{"compound": "the reaction CH3CCH* → CH3C* + CH* on Al/Ni-terminated NiAl(110)", "method": "r2SCAN+rVV10//rev-vdW-DF2", "remark": "not checked against measurements", "ΔE_rxn (species adsorbed separately) [eV]": 0.72}
{"compound": "fluorine-passivated Si(100)-2×1 surface with one fluorine atom on each dimer atom", "system": "etch step F2(g) → F (on a further Si) + F (on the site's neighbour Si), with the surface's As-Si and Si-Si parted (the first reaction of F2 near the Si-Si back bond of (*Si)2(*SiF)SiF; doped with As; As in place of a subsurface Si, two bonds from the site), in-plane cell area of 1.18 nm²", "method": "RPBE//r2SCAN+rVV10", "remark": "not checked against measurements; a state is metallic, and so sensitive to the k-mesh; for very heavy doping, and the dopant's effect is uncertain by about 0.1 eV", "product energy relative to the separated reactants [eV]": -6.39}
{"compound": "bare C54-TiSi2(001)", "system": "reaction [C5H7O2]* + Hf(NMe2)4 → NMe2* + [C5H7O2]Hf(NMe2)3* (Hf(NMe2)4 = tetrakis(dimethylamido)hafnium) at a full inhibitor layer of acetylacetone (enol) (bound by Hacac → C5H7O2* + H*; 2.6 per nm²), 1.57 nm² cell", "method": "r2SCAN+rVV10", "remark": "not checked against measurements; other bonds change too; the slab has a lower form", "reaction energy to the adsorbed products, relative to the separated reactants [eV]": 0.43}
{"compound": "loss of one H atom from adsorbed CH₃CHCH to the surface, forming CH₂CHCH* and H*, on Al-terminated CuAl₂(001) (θ phase)", "method": "RPBE//rev-vdW-DF2", "remark": "not checked against measurements", "ΔE_rxn (species adsorbed separately) [eV]": 0.59}